First-principles data

HSE06 run on zinc blende boron phosphide in F-43m, In at the B position, charge state q = 0 (remark: from a small supercell, whose images affect the defect strongly) finished: d(In–P) for the 4 closest P atoms = 2.30 Å, In–P bond-stretching stiffness for each of the 4 P atoms closest to In = 15.1 eV/Å²